HgZn7Se7Te (space group P3m1)
functional: Stillinger-Weber (force field)
volume: 24.2 Å³/atom

Zn3TlInSe6 (space group R3)
functional: SevenNet-0 (machine-learned potential)
volume: 27.0 Å³/atom